DFT results

| crystal | case | theory | max. bond angle Cl-W-O [°] |
|---|---|---|---|
| gaseous WCl5(thf)⁻ | triplet, anion of: pentachloro(tetrahydrofuran)tungsten | ωB97X-D3(BJ) | 180 |